DFT results

formula  system  theory  remark  result
HCHO adsorbed on Ru(0001) already carrying 5.9 CH<sub>3</sub> adsorbates per square nanometre  in-plane cell area 1.02 nm²  rev-vdW-DF2  this method missed its lab check on clean surfaces  adsorption energy E<sub>ads</sub> (negative = bound) -1.15 eV; adsorption energy relative to that on the clean surface (positive = destabilized) 0.25 eV
CO<sub>2</sub> on the (100) surface of iridium  -  rev-vdW-DF2  this method missed its lab check  adsorption energy E<sub>ads</sub> (negative = bound) -0.30 eV; formation energy w.r.t. H<sub>2</sub>O(g) + CH<sub>4</sub>(g) + H<sub>2</sub>(g) 1.68 eV